r2SCAN molecular dynamics predicts that one impact of a neutral 15 eV Ar atom on bare MgO(100) (incident along the normal, aimed at a point 0.1 Å from the highest Mg atom, on a line that passes 0.10 Å from Mg at the top and 0.09 Å from O 2.1 Å below the top, slab at 0 K) (remark: not checked against measurements; one trajectory, not a mean) has an exit angle of the scattered Ar from the surface normal of 6 ° and a scattering angle θ of reflected argon (from the direction of incidence) of 174 °.